Simulation summary

CrMoCN (space group P3m1), -1% biaxial strain in the (0001) plane by DFT (PBEsol) -> unit-cell parameter a 2.944 Å, unit-cell edge length c 5.748 Å, density 6.697 g/cm^3, average nearest-neighbor distance ⟨dNN⟩ 1.870 Å, d_min(Cr–first shell) 1.812 Å, longest Cr–X distance (X = first-shell neighbor) 1.885 Å
ordered CoGe0.25Si0.75 (space group R3, rhombohedral), 7.5 GPa by DFT (PBE) -> unit-cell parameter a 6.251 Å, unit-cell edge length c 7.715 Å, density 7.491 g/cm^3, average nearest-neighbor distance ⟨dNN⟩ 2.313 Å, d_min(Ge–first shell) 2.349 Å, longest Ge–X distance (X = first-shell neighbor) 2.754 Å
ordered Sc0.8In0.2N (space group Immm, orthorhombic), ε_biax = -0.8% in the (010) plane by DFT (PBE) -> unit-cell parameter a 3.204 Å, lattice parameter b 4.584 Å, unit-cell edge length c 15.96 Å, density 5.167 g/cm^3, average nearest-neighbor distance ⟨dNN⟩ 2.234 Å, d_min(In–first shell) 2.292 Å
Sr2ZrNbO6 (space group P4/mmm, tetragonal), 9 GPa by DFT (r2SCAN) -> unit-cell parameter a 4.030 Å, unit-cell edge length c 8.066 Å, density 5.773 g/cm^3, average nearest-neighbor distance ⟨dNN⟩ 2.168 Å, average of the 6 shortest interatomic distances from the Zr site 2.029 Å
ordered Sn0.2Si0.8C (space group Imm2, orthorhombic), ε_biax = -0.5% in the (001) plane by DFT (PBEsol) -> unit-cell parameter a 3.150 Å, lattice parameter b 15.83 Å, unit-cell edge length c 4.504 Å, density 4.305 g/cm^3, average nearest-neighbor distance ⟨dNN⟩ 1.901 Å, d_min(Sn–first shell) 2.105 Å
Mn3AlC (space group Pm-3m, cubic), 10 GPa by DFT (PBE) -> unit-cell parameter a 3.749 Å, density 6.423 g/cm^3, average nearest-neighbor distance ⟨dNN⟩ 2.030 Å, d_min(Al–first shell) 2.651 Å, longest Al–X distance (X = first-shell neighbor) 2.651 Å, volume strain εV -4.215 %; vs experiment: Mn3AlC (cubic antiperovskite, Pm-3m) at ambient pressure: a = 3.856 Å
InAg7O4 (space group C2/m, monoclinic), ε_biax = +2.25% in the (001) plane by DFT (PBEsol) -> unit-cell parameter a 7.436 Å, lattice parameter b 6.395 Å, unit-cell edge length c 9.200 Å, density 7.290 g/cm^3, average nearest-neighbor distance ⟨dNN⟩ 2.081 Å, d_min(O–first shell) 2.057 Å
TaNb4VN6 (space group P4/mmm, tetragonal), 5 GPa by DFT (PBEsol) -> unit-cell parameter a 3.054 Å, unit-cell edge length c 12.96 Å, density 9.444 g/cm^3, average nearest-neighbor distance ⟨dNN⟩ 2.115 Å, d_min(Nb–first shell) 2.096 Å, longest Nb–X distance (X = first-shell neighbor) 2.259 Å
AlBN2 (space group R3m) by DFT (PBEsol) -> unit-cell parameter a 2.847 Å, unit-cell edge length c 14.01 Å, density 3.333 g/cm^3, average nearest-neighbor distance ⟨dNN⟩ 1.642 Å, d_min(N–first shell) 1.519 Å, longest N–X distance (X = first-shell neighbor) 1.881 Å
Y2VN2O2 (space group P-6m2), at 2.5 GPa by DFT (PBE) -> unit-cell parameter a 3.313 Å, unit-cell edge length c 9.516 Å, density 5.302 g/cm^3, average nearest-neighbor distance ⟨dNN⟩ 2.120 Å
TiMoSe2Te2 (space group Pm, monoclinic), 0.5 GPa by PBE+D3(BJ) -> unit-cell parameter a 5.970 Å, lattice parameter b 3.446 Å, unit-cell edge length c 13.08 Å, density 6.952 g/cm^3, average nearest-neighbor distance ⟨dNN⟩ 2.595 Å, d_min(Te–first shell) 2.726 Å
InGaAl2N4 (space group P-42m, tetragonal), ε_biax = +0.5% in the (001) plane by DFT (PBEsol) -> unit-cell parameter a 4.585 Å, unit-cell edge length c 4.519 Å, density 5.149 g/cm^3, average nearest-neighbor distance ⟨dNN⟩ 1.947 Å, d_min(Al–first shell) 1.916 Å, longest Al–X distance (X = first-shell neighbor) 1.916 Å
wurtzite MgTe, input structure: wurtzite (B4) by DFT (PBEsol) -> unit-cell parameter a 4.562 Å, unit-cell edge length c 7.414 Å, density 3.775 g/cm^3, average nearest-neighbor distance ⟨dNN⟩ 2.788 Å, smallest separation between any magnesium atom and another atom 2.788 Å; vs experiment: a = 4.54, c = 7.39 Å (wurtzite, 298 K), density 3.85 g/cm³ (wurtzite)
PtRh2Ni3Al6 (space group Pmm2), +4.5% biaxial strain in the (100) plane by DFT (PBEsol) -> unit-cell parameter a 2.777 Å, lattice parameter b 6.102 Å, unit-cell edge length c 9.449 Å, density 7.662 g/cm^3, average nearest-neighbor distance ⟨dNN⟩ 2.569 Å, d_min(Rh–first shell) 2.588 Å
HfZr2TiSi4 (space group Pm), +1.6% biaxial strain in the (100) plane by DFT (PBEsol) -> unit-cell parameter a 5.153 Å, lattice parameter b 3.795 Å, unit-cell edge length c 6.920 Å, density 6.396 g/cm^3, average nearest-neighbor distance ⟨dNN⟩ 2.571 Å, d_min(Zr–first shell) 2.685 Å
CoAg2Cu (space group Ama2, orthorhombic) by DFT (PBEsol) -> unit-cell parameter a 4.322 Å, lattice parameter b 9.549 Å, unit-cell edge length c 5.404 Å, density 10.07 g/cm^3, average nearest-neighbor distance ⟨dNN⟩ 2.561 Å, d_min(Cu–first shell) 2.488 Å